Computed values

We ran r²SCAN+rVV10 on orthorhombic Pb2ZrTiO6 (PZT 50/50) (Pmm2) (remark: doubtful) and found that its harmonic mean of the directional hole effective masses is 0.537 mₑ.

We ran PBE on trigonal ordered AlP0.5As0.5 (P3m1) (+3.6% shear strain between [0001] and [1-100]) and found that its harmonic mean of the directional hole effective masses is 0.353 mₑ.

We ran optB88-vdW on BiNbO4 (Cmmm) and found that its harmonic mean of the directional hole effective masses is 0.374 mₑ.

We ran PBE on GeSi5N8 (Pm) (+0.75% biaxial strain in the (001) plane) and found that its harmonic mean of the directional hole effective masses is 1.093 mₑ, its energy difference ΔE with respect to the unstrained lattice is 1.608 meV per atom and its mean in-plane stress σ_∥ (positive = tensile) is 3.166 GPa.